compound  system  theory  mean distance to the nearest neighbour [Å]  height between the outermost atoms [Å]  distance from a replaced site to the nearest atom of the rest of the film [Å]
Cu3Al  slab model of the (111) surface, around 8 angstroms thick, outermost aluminum swapped out for iron  DFT-PBE  2.572  6.310  2.579